DFT results

| crystal | system | theory | remark | result |
|---|---|---|---|---|
| (111) surface of silicon with one F atop every top-layer Si atom | etch step (*Si)3Si• + HBr(g) → (*Si)3SiBr + H(g) (the dangling bond taking Br from HBr), in-plane supercell area: 1.15 nm2 | transition-state theory on HSE06-D3(BJ)//r2SCAN+rVV10 with a ωB97M-V cluster correction | r2SCAN+rVV10 missed its lab check on barriers; semilocal DFT tends to lower or remove radicals' barriers | log10 r (r in s⁻¹ per free site) from the gas phase at 1 Torr, 25 °C -3.4; log10 r (r in s⁻¹ per free site) from the gas phase at 1 Torr, 250 °C -0.1; log10 r (r in s⁻¹ per free site) from the gas phase at 1 Torr, 600 °C 1.8; common logarithm of the elementary-step rate constant in s⁻¹ at 25 °C, referenced to the adsorbed state 1.6; common logarithm of the elementary-step rate constant in s⁻¹ at 250 °C, referenced to the adsorbed state 6.6; common logarithm of the elementary-step rate constant in s⁻¹ at 600 °C, referenced to the adsorbed state 9.3 |
| amorphous SiO2 with 4.1 OH per nm² | etch step (*O)2SiF2 + H2O(g) → (*O)SiF2(OH) + *OH (H2O breaking the Si-O back bond; once the site has reacted with 1 HF), at a site where one Si atom starts bonded to F at 1.57, F at 1.57, O at 1.61, O at 1.61 Å, 1.45 nm² cell | transition-state theory on HSE06-D3(BJ)//r2SCAN+rVV10 | r2SCAN+rVV10 missed its lab check on barriers; a higher saddle may lie on the way; one patch of a glass that a learned potential made; one site of one small amorphous model; the surface is metastable, as it has a lower form | log10 r (r in s⁻¹ per free site) from the gas phase at 1 Torr, 250 °C -6.6; log10 r (r in s⁻¹ per free site) from the gas phase at 1 Torr, 600 °C -3.1; common logarithm of the elementary-step rate constant in s⁻¹ at 25 °C, referenced to the adsorbed state -13.7; common logarithm of the elementary-step rate constant in s⁻¹ at 250 °C, referenced to the adsorbed state -2.5; common logarithm of the elementary-step rate constant in s⁻¹ at 600 °C, referenced to the adsorbed state 3.5 |
| Si0.5Ge0.5(100)-(2×1), with one H on each dimer atom | etch step (*Si)SiF3 + HF(g) → *SiH + SiF4(g) (HF breaking the last Si-Si back bond; once the site has reacted with 2 HF), at a site where one Si atom starts bonded to F at 1.58, F at 1.59, F at 1.59, Si at 2.33 Å, 1.22 nm² cell | transition-state theory on rev-vdW-DF2//r2SCAN+rVV10 | r2SCAN+rVV10 missed its lab check on barriers; one random arrangement of the alloy | log10 r (r in s⁻¹ per free site) from the gas phase at 1 Torr, 25 °C -17.2; log10 r (r in s⁻¹ per free site) from the gas phase at 1 Torr, 250 °C -8.7; log10 r (r in s⁻¹ per free site) from the gas phase at 1 Torr, 600 °C -4.1; common logarithm of the elementary-step rate constant in s⁻¹ at 25 °C, referenced to the adsorbed state -11.4; common logarithm of the elementary-step rate constant in s⁻¹ at 250 °C, referenced to the adsorbed state -1.5 |